Calculated properties

At the SevenNet-0 (machine-learned potential) level, trigonal LaScO3 in P3m1 shows a lowest zone-center optical phonon frequency (negative if imaginary) of 118.0 1/cm.